single Fe atom on freestanding 1H-WS2 monolayer with two adjacent S vacancies in the top S layer
functional: RPBE on r2SCAN+rVV10 geometries
remark: the same calculation in r2SCAN+rVV10 missed its lab check
binding energy (at its deepest site, against the free atom, positive if bound): 3.23 eV
energy relative to the free atom (at the transition state for passing through): 0.49 eV
energy relative to an adatom on the pristine sheet (at its deepest site): -2.01 eV
energy relative to an adatom on the pristine sheet (at the transition state for passing through): 1.70 eV

Al [Fm-3m], Ti-B pair (Ti on Al's site and interstitial B), 108-site supercell, 2.18 Å apart, sharing 4 host neighbours, B beside 5 Al
functional: PBEsol on rescaled r2SCAN geometries
remark: not checked against measurements; takes r2SCAN's k-mesh correction, which is too large for this functional; the interaction reaches far, so further shells and periodic images may matter
binding energy (positive if they attract): 0.251 eV